Computed values

formula  space group  system  theory  remark  result
Cs2NaCoC6N6  Fm-3m  (001)-plane biaxial strain: +3.6%, cell clamped out of plane  r2SCAN  doubtful  hole mass (harmonic mean over directions) 5.182 m_e
Ba3VN3  Cmcm  -  PET-OMat-S (machine-learned potential)  -  volume 22.2 Å³ per atom